First-principles data

Within HSE06, the (F_O + In_Hf) complex in monoclinic HfO2 in P2_1/c (charge +1, spin 1/2, on the O site with 3 Hf at a mean 2.08 Å, about C1 symmetry, nucleus: Hf with 7 O at 2.04 to 2.26 Å, 2.26 Å from the atom with the most spin) (remark: the isotropic part lacks core polarization) is found to have a ¹⁷⁷Hf isotropic hyperfine parameter a_iso of -13.1 MHz and an axial part (A∥ − A_iso)/2 of the ¹⁷⁷Hf hyperfine tensor of -0.63 MHz.